Simulation summary

KSnO3 [P4mm] was studied in r²SCAN+D3(BJ) (remark: doubtful), where its DOS within ~0.4 eV of E_F equals 0.736 states/eV per atom.
Within r²SCAN+SOC, Ag-site Cd in L12 Ag₃In (1 out of 24) is found to have a DOS within ~0.4 eV of E_F of 0.287 states/eV per atom.